Simulation summary

Calculations on SnGeS$_{3}$Se (No. 156) with PET-MAD-S 1.6+D3(BJ) (machine-learned potential) yield a volume of 22.1 Å³ per atom.